{"compound": "ordered CaMg1.5Zn0.5", "space_group": "P63/mmc, hexagonal", "system": "neutral Mg on the Zn site (Mg_Zn), 36-atom host supercell", "method": "DFT-HSE06", "mean density of states in a window of roughly ±0.4 eV centred on E_F [states/eV per atom]": 0.482}
{"compound": "ordered Sn0.6Si0.4", "space_group": "Imma, orthorhombic", "system": "neutral vacant Si site (Va_Si) (site 2 of 2), 30-atom host supercell", "method": "MS-B86bl", "mean density of states in a window of roughly ±0.4 eV centred on E_F [states/eV per atom]": 0.270}
{"compound": "Mg6GaSn", "space_group": "P4/mmm", "system": "neutral Ga-on-Mg antisite (next to 8 Mg and 4 Sn), 32-atom cell", "method": "DFT-HSE06", "mean density of states in a window of roughly ±0.4 eV centred on E_F [states/eV per atom]": 0.326}
{"compound": "Ga4Ir2Sr3", "space_group": "C2/m, monoclinic", "method": "DFT-r2SCAN", "mean density of states in a window of roughly ±0.4 eV centred on E_F [states/eV per atom]": 0.558}
{"compound": "Pd3MnMg2", "space_group": "P-3m1, trigonal", "method": "DFT-PBEsol", "remark": "not the ground state", "mean density of states in a window of roughly ±0.4 eV centred on E_F [states/eV per atom]": 0.455, "spin polarisation of the electronic states near the Fermi level [%]": -23.01, "max. atomic spin moment m_s [Bohr magnetons]": 3.947}
{"compound": "lanthanum monosilicide (LaSi)", "space_group": "P21/m, monoclinic", "method": "DFT-r2SCAN", "mean density of states in a window of roughly ±0.4 eV centred on E_F [states/eV per atom]": 0.769}
{"compound": "TaZr3Hf3N8", "space_group": "R-3m, rhombohedral", "method": "vdW-DF-cx", "mean density of states in a window of roughly ±0.4 eV centred on E_F [states/eV per atom]": 0.288}
{"compound": "ferric oxide (Fe2O3)", "space_group": "R-3c, rhombohedral", "system": "Te-on-Fe substitution (Te_Fe), site fraction 1/16", "method": "DFT-PBEsol", "mean density of states in a window of roughly ±0.4 eV centred on E_F [states/eV per atom]": 0.722, "spin polarisation of the electronic states near the Fermi level [%]": -41.18, "net spin magnetization integrated over the cell [Bohr magnetons]": 35.21, "max. atomic spin moment m_s [Bohr magnetons]": 3.414}